At the DFT (r2SCAN) level, the Sc-Ru-Cu compound ScRuCu2 [P4/mmm, #123] shows a mean Bader atomic volume of scandium of 9.6 Å³, a mean Bader atomic volume of ruthenium of 18.7 Å³ and a mean Bader atomic volume of copper of 13.8 Å³.